Simulation summary

* rhombohedral Al$_6$Ge$_5$ (R$\bar{3}$c): r2SCAN meta-GGA formation energy 0.0 eV atom⁻¹
* monoclinic Zr$_2$IClBr$_4$ (Cm), Cm chemical order, 67% hetero-pairs: vdW-DF-cx (remark: doubtful: the gap is so narrow that the bands may be inverted) harmonic average of the effective mass of holes over crystal directions 0.335 m₀
* monoclinic LuNbSe$_4$ (C2/c), -1% (001) biaxial strain: MGGAC calculated E$_g$ (direct) 0.441 eV
* Zr2VFe3 (R-3m), spins parallel: WC D(E) averaged from about 0.2 eV below to about 0.2 eV above E$_F$ 0.964 states/eV per atom, degree of spin polarisation around E$_F$ -25.95 %, highest spin magnetic moment among all atomic sites 0.981 Bohr magnetons
* monoclinic KZnSbBr$_2$Cl$_4$ (C2): r2SCAN meta-GGA (remark: doubtful) effective mass of electrons 1.23 m₀
* rhombohedral CdLa$_2$MnO$_6$ (R$\bar{3}$): HISS total magnetic moment per atom 0.3 μ_B/atom
* rhombohedral LiOsCl$_6$ (R$\bar{3}$): BEEF-vdW highest spin magnetic moment among all atomic sites 1.958 Bohr magnetons
* orthorhombic C$_5$H$_{10}$CdN$_4$O$_4$S$_2$ (P2$_1$2$_1$2$_1$), P = 6 GPa: r²SCAN+D4 (remark: doubtful) harmonic average of the effective mass of holes over crystal directions 3.328 m₀
* hexagonal Zr$_2$S (P6$_3$/mmc), P = 2.5 GPa: rev-vdW-DF2 calculated E$_g$ 0.0 eV
* rhombohedral V$_3$Ta$_4$ (R$\bar{3}$): PET-OMAD-S (machine-learned potential) bulk modulus B 170 GPa
* orthorhombic MgCdTe$_2$ (Amm2), uniaxial ε_[010] = +3%, ε$_⊥$ = 0: HSE06 hybrid DFT strong-absorption onset (α = 10 μm⁻¹) 3.138 eV, spectral reflectance at 589 nm 20.40 %, index of refraction at 589 nm 2.647, optical constant k at λ = 589 nm 0.021, index of refraction at 193 nm 2.304, optical constant k at λ = 193 nm 2.205
* hexagonal Zr$_2$CoAs$_2$ (P6$_3$/mmc): MS-PBEl total magnetic moment per atom 0.2 μ_B/atom